Calculated properties

HSE06 predicts that BaScSiF (space group P4/nmm) (+1.5% biaxial strain in the (100) plane, other dimensions held) (remark: without LO-TO splitting) has a top optical phonon of 313 cm-1.
PET-OMat-S (machine-learned potential) predicts that orthorhombic Lu2S2Te (space group Immm, #71) (remark: without LO-TO splitting) has a top optical phonon of 308 cm-1.
rev-vdW-DF2 predicts that rhombohedral YTlSe3 (space group R3m, #160) (remark: without LO-TO splitting) has a top optical phonon of 203 cm-1.
BEEF-vdW gives TaNb (space group Fd-3m) (remark: without LO-TO splitting) a top optical phonon of 200 cm-1.
r2SCAN predicts that Cr2InB2 (space group Cmmm) (+1.5% uniaxial strain along [010]) (remark: without LO-TO splitting) has a top optical phonon of 903 cm-1.
r2SCAN+D3(BJ) predicts that trigonal Sn4TiS4Se6 (space group P3m1, #156) (+1.5% (0001) biaxial strain) (remark: without LO-TO splitting) has a top optical phonon of 328 cm-1.
HSE06 gives fct iron platinum (under 12 GPa) (remark: without LO-TO splitting) a top optical phonon of 270 cm-1.
LDA gives tetragonal TaTi2AlB (space group P4/mmm, #123) (remark: without LO-TO splitting) a top optical phonon of 758 cm-1.
PBEsol gives rhombohedral Hg3ZnSe4 (space group R3m, #160) (ε_biax = +2% in the (11-20) plane, all other strains zero) (remark: without LO-TO splitting) a top optical phonon of 200 cm-1.
MACE-MPA-0 (machine-learned potential) predicts that monoclinic Ca2O2Cl3 (space group C2/m, #12) (uniaxially strained by -3% along [100]) (remark: doubtful: it relaxed to a cell whose proportions differ from the given one's by over 8%; without LO-TO splitting) has a top optical phonon of 1084 cm-1.
r2SCAN gives Cu3Au-type CrPt3 (remark: without LO-TO splitting) a top optical phonon of 211 cm-1.
MACE-MPA-0 (machine-learned potential) gives rhombohedral MgAl2HfO6 (space group R3, #146) (cell parameters taken from MgGa2HfO6) (remark: without LO-TO splitting) a top optical phonon of 637 cm-1.
r2SCAN+D3(BJ) predicts that CdZn3S3Se (space group Pmm2) (remark: without LO-TO splitting) has a top optical phonon of 325 cm-1.
MACE-MPA-0+D3(BJ) (machine-learned potential) gives trigonal SnGe (space group P3m1, #156) (ε_biax = +1.5% in the (11-20) plane, all other strains zero) (remark: without LO-TO splitting) a top optical phonon of 208 cm-1.
PBEsol gives monoclinic PbSi3O8 (space group P2/m, #10) (remark: without LO-TO splitting) a top optical phonon of 897 cm-1.
PET-OMAD-S (machine-learned potential) predicts that tetragonal LaScSi (space group I4/mmm, #139) (remark: without LO-TO splitting) has a top optical phonon of 306 cm-1.